First-principles data

monoclinic HfO$_{2}$ (P2$_{1}$/c), calcium-vacancy pair ($\mathrm{Ca_{Hf}}$–$\mathrm{V_{O}}$), charge -1, spin 1/2, on the O site with 3 Hf at a mean 2.08 Å, about C1 symmetry, nucleus: O with 3 Hf at 2.04 to 2.18 Å, 3.73 Å from the atom with the most spin
functional: HSE
¹⁷O principal hyperfine coupling constant (smallest in magnitude): -6.10 MHz
¹⁷O principal hyperfine coupling constant (middle by magnitude): -6.62 MHz
principal component of A(¹⁷O) with the largest absolute value: -10.5 MHz
core-polarization contribution to the ¹⁷O isotropic hyperfine coupling constant: 0.67 MHz